First-principles data

crystal  symmetry  functional  result
BaSr₈In₁₂Se₁₅  P31m, trigonal  r2SCAN+rVV10  heat of formation -1.36 eV atom⁻¹
(011)-oriented In₃TaO₇ surface  C222₁, orthorhombic  r²SCAN  ionization potential 7.02 eV
Mg₃Ni₇B₂  R3̄m, rhombohedral  r²SCAN  modulus of rigidity 71 GPa; Young modulus 183 GPa
Sr₂Sc₂O₅  C2/m, monoclinic  r²SCAN  position of the hole polaron level relative to the valence band edge 2.38 eV; self-trapped hole (STH) binding energy 1.02 eV